Simulation summary

Crystal & System & Functional & Remark & e33 [C/m²] & e31 [C/m²] & e15 [C/m²] & Thin-film piezoelectric stress constant e31,f (clamped) [C/m²] \\
\hline
lanthanum-doped wurtzite GaN (16.7% of cation sites) & (0001) film at +2% biaxial strain, one quasi-random Ga40La8N48 cell, single domain & r2SCAN meta-GGA & not checked against measurements & 1.10 & -0.32 & -0.30 & -0.70 \\